Calculated properties

Crystal, Space group, Case, Theory, Remark, E_vac − E_VBM [eV], measured
β-Ga2O3, C2/m, "(100) surface, 17.9 Å film", PBEsol, -, 7.07, -
trigonal SnSi2Ge3(11-20) surface, #156, "8.1 Å film, hydrogen-capped", PBEsol, -, 4.52, -
zinc-blende AlAs, F-43m, "(110) surface, 22.3 Å film", HSE06@PBE, -, 5.73, AlAs (F-43m): ionisation energy 6 eV
rhombohedral AlBNAs(11-20) surface, #160, 9.8 Å film, HSE06@PBE, -, 5.06, -
rhombohedral Al2NP(11-20) surface, #160, 8.6 Å film, PBE+D3, -, 4.97, -
trigonal SnGe2SeTe2(010) surface, #156, 8.5 Å film, r2SCAN, -, 4.89, -
InSb3Se3Te3, -, 2D sheet, optB88-vdW, doubtful, 5.47, -
Al3P2As, Imm2, "(100) surface, 5.8 Å film", LDA, -, 5.67, -